Computed values

Crystal & Symmetry & System & Theory & Result \\
\hline
Rb2Na2SeTe & P4mm & - & MGGAC & mean electron effective mass 0.30 electron masses \\
ordered Sc$_{0.5}$Ga$_{0.25}$Al$_{0.25}$N & P3m1, No. 156 & - & LDA+SOC & formation energy -1.52 eV per atom \\
L12 Pt$_3$Co & - & -3% (001) biaxial strain & PBEsol+DMFT & largest lasting moment of a d shell in the paramagnet 1.662 μB; largest instantaneous moment of a d shell 1.932 μB; mass enhancement of the quasiparticles 3.318 \\
ordered AlP$_{0.5}$As$_{0.5}$ & R-3m, No. 166 & - & r2SCAN & lattice constant a 3.626 Å; lattice constant c 36.07 Å; density 3.878 g/cm³; mean distance to the nearest neighbour 2.553 Å; shortest distance from As to its first shell of neighbours 2.602 Å; longest distance from As to its first shell of neighbours 2.642 Å \\